Computed values

MACE-MPA-0 (machine-learned potential) run on Mn-Fe-Co-Ni compound Mn6Fe6Co2Ni (Cm) finished: Hill-averaged shear modulus GH = 77.13 GPa, Young's modulus (Voigt–Reuss–Hill average) = 193.4 GPa, ω_max(Γ) of the simulation cell = 234.3 cm-1, mixing energy relative to Mn2Fe2Ni and Mn2Fe2Co in the R3m structure = 3.156 meV atom⁻¹, VRH Poisson's ratio = 0.254, polycrystalline longitudinal sound velocity = 5.215 km s⁻¹
PET-MAD-S 1.6 (machine-learned potential) run on Ag5Cu (Cm) finished: Hill-averaged shear modulus GH = 28.73 GPa, Young's modulus (Voigt–Reuss–Hill average) = 77.88 GPa, VRH Poisson's ratio = 0.356, polycrystalline longitudinal sound velocity = 3.559 km s⁻¹, transverse elastic wave velocity in the polycrystal = 1.685 km s⁻¹, θD from elastic constants = 221.8 K